Simulation summary

tetragonal Y2MnPt3Si4 (space group P-4m2, tetragonal) by HSE06 => bulk modulus 166 GPa
tetragonal U2PdC2 (space group I4/mmm, tetragonal) by HSE06 => density of states within about 0.2 eV of the Fermi level 0.302 states/eV per atom, spin polarisation near the Fermi level 73.03 %, largest spin moment on one atom 1.597 μB